Computed values

- zirconium titanium tantalum nitride (Zr3Ti2TaN6) [#12], (010) surface, 14.0 Å film: r2SCAN+SOC vacuum work function 2.81 eV
- Al2CaB2O7 [#155], In substitutional on Al (In_Al), 1 in 8: MACE-MPA-0 (machine-learned potential) energy of substitution 4.58 eV